Simulation summary

r2SCAN meta-GGA predicts that the (11-20) surface plane of Pb3C2Ge (space group P3m1, trigonal) (5.9 Å film) has an ionization potential of 4.2 eV. PBE+D3(BJ) predicts that an atomically thin sheet of Zn2PBr (space group R3m, rhombohedral) (1 layer) (remark: doubtful) has an ionization potential of 4.1 eV. GGA-PBE gives the (0001) surface plane of alpha-quartz SiO2 (space group P3221, trigonal) (5.5 Å film) an ionization potential of 8.3 eV. Experiment gives SiO2 (amorphous) an ionisation energy of 9.4 eV. GGA-PBE gives the (010) surface plane of Hg2SeTe (space group Pmc21, orthorhombic) (7.7 Å film) an ionization potential of 4.8 eV. RPBE+D3 gives a neutral missing tellurium atom (3-fold site) in a sheet of Bi4Te3Se3 (20-atom cell) (remark: doubtful) an ionization potential of 5.0 eV. HSE06@PBE predicts that the (010) surface of Li2GaAlO4 (space group C2/m) (5.8 Å film) has an ionization potential of 7.6 eV. PBEsol+D3(BJ) predicts that the (110) surface plane of cubic BaCl2 (space group Fm-3m, cubic) (12.9 Å film) has an ionization potential of 5.9 eV. GGA-PBEsol predicts that the (11-20) surface plane of InGaNSb (space group P3m1, trigonal) (7.7 Å film) has an ionization potential of 4.6 eV. HSE06@PBE predicts that an atomically thin sheet of Ge2SbBiS5 (space group P3m1, trigonal) (1 layer) (remark: doubtful) has an ionization potential of 6.0 eV. PBE0@PBE predicts that the (11-20) surface plane of cadmium mercury beryllium sulfide CdHgBe2S4 (space group P3m1, trigonal) (9.3 Å film) has an ionization potential of 6.6 eV. rev-vdW-DF2 predicts that a sheet of SnGeS2Se2 (space group C2/m) (2 layers) has an ionization potential of 6.0 eV. PBE+D3(BJ) predicts that an atomically thin sheet of manganese sulfide MnS2 (space group P-1, triclinic) (1 layer) has an ionization potential of 5.8 eV. HSE06@PBE predicts that the (11-20) surface plane of magnesium zinc oxide MgZnO2 (space group P3m1, trigonal) (8.2 Å film) has an ionization potential of 7.2 eV. GGA-PBEsol gives the (110) surface plane of B1 MgS (5.5 Å film) an ionization potential of 4.7 eV. PBE+rVV10L predicts that an atomically thin sheet of WMoS2Se2 (space group Pm, monoclinic) (2 layers) has an ionization potential of 5.2 eV. rSCAN gives an atomically thin sheet of thallium oxide Tl2O an ionization potential of 5.1 eV. LAK predicts that neutral arsenic on the selenium site (site 1 of 2) in a sheet of As2Se3 (30-atom cell) has an ionization potential of 5.3 eV. HSEsol predicts that the (110) surface plane of zinc-blende InP (6.3 Å film) has an ionization potential of 5.7 eV. Measurements on it find an ionisation energy of 5.68 eV (single crystal, (110) face, photoelectric threshold). DFT-LDA predicts that the (110) surface plane of In2PAs (space group I-42d, tetragonal) (4.2 Å film) has an ionization potential of 5.3 eV. GGA-PBEsol gives a slab cut parallel to the (11-20) plane of sodium bismuth sulfide NaBiS2 (about 8 Å thick ({110} on the underlying cubic axes), with Sb for the outermost Bi) an ionization potential of 4.8 eV. GGA-PBEsol gives the (110) surface of rock-salt ZnO (space group Fm-3m) (15.1 Å film) an ionization potential of 5.2 eV. Experimentally, ZnO (P63mc) has an ionisation energy of 7.82 eV (photoemission threshold). PBE+D3(BJ) gives an atomically thin sheet of Li4OI2 (space group I4/mmm, tetragonal) (1 layer) an ionization potential of 6.0 eV. HSE06@PBE predicts that the (110) surface plane of zinc-blende AlAs (space group F-43m, cubic) (6.1 Å film) has an ionization potential of 5.8 eV. When AlAs (F-43m) is measured, the ionisation energy is 6 eV. r2SCAN+rVV10 predicts that the (11-20) surface plane of In3NP2 (space group P3m1, trigonal) (7.9 Å film) has an ionization potential of 5.4 eV. rev-vdW-DF2 predicts that the (11-20) surface plane of calcium thallium scandium nitride CaTlScN2 (space group R3m, rhombohedral) (6.8 Å film) has an ionization potential of 3.9 eV. BLYP+D3 predicts that the (11-20) surface plane of GeSiC2 (space group R3m, rhombohedral) (9.5 Å film, hydrogen-capped) has an ionization potential of 4.5 eV. HSE06 hybrid DFT gives the (100) surface plane of α-PbO2 (space group Pbcn, orthorhombic) (7.6 Å film) an ionization potential of 8.6 eV. PBE+D3(BJ) predicts that a sheet of ZrSSe (space group P3m1) (5 layers) (remark: doubtful) has an ionization potential of 5.8 eV. GGA-PBEsol predicts that the (010) surface plane of SiGe2N4 (space group P21/m, monoclinic) (6.0 Å film) has an ionization potential of 6.3 eV. r2SCAN+D3(BJ) predicts that the (10-10) surface plane of Zn3Si2GeN6 (space group P31m, trigonal) (4.7 Å film) has an ionization potential of 5.8 eV. PBEsol+D3(BJ) predicts that the (100) surface plane of indium gallium aluminum arsenide InGaAl3As5 (space group Imm2, orthorhombic) (4.1 Å film) has an ionization potential of 5.2 eV. HSE06@PBE gives a sheet of CaH2O2 an ionization potential of 6.4 eV.